First-principles data

Mn3AgN in P-4m2 by rVV10 (remark: doubtful: it includes the strain energy of another functional's geometry) → ΔE_f -0.05 eV atom⁻¹
Pb5Sn3Si4 in P3m1, No. 156 by PET-MAD-S 1.6 (machine-learned potential) (remark: doubtful: it relaxed to a cell whose proportions differ from the given one's by over 8%) → ΔE_f 0.33 eV atom⁻¹